First-principles data

formula	space group	system	theory	remark	result
TiNbWRu	Pmmm	-	r²SCAN	-	electron-phonon coupling constant λ 0.329; electrons' mean free path at 300 K 12.51 nm
ZrTiRu intermetallic	I4mm, No. 107	-	GGA-PBEsol	-	formation energy -0.43 eV per atom
ordered HgS0.25Te0.75	Amm2, No. 38	-	GGA-PBEsol	without LO-TO splitting	highest zone-center phonon frequency 223 cm⁻¹
potassium thallium fluoride K3TlF4	Pm-3m, No. 221	-	r²SCAN-L	-	mean electron effective mass 0.71 electron masses
SrCaPt2Ga	Imm2	-1.5% biaxial strain in the (010) plane, other dimensions held	GGA-PBEsol	-	density of states within about 0.2 eV of the Fermi level 0.396 states/eV per atom; energy relative to the unstrained cell 5.835 meV/atom; mean in-plane stress, positive in tension -2.933 GPa
In3O4I	P4/mmm	on the lattice of Bi3O4I	optB88-vdW	-	density of states within about 0.2 eV of the Fermi level 0.144 states/eV per atom
barium ruthenium indium oxide Ba2RuInO6	Fm-3m, No. 225	-	GGA-PBEsol	not the ground state	calculated band gap 0.29 eV
Mg2Ni3In intermetallic	R-3m, No. 166	-	r²SCAN	-	volume 15.0 Å³ per atom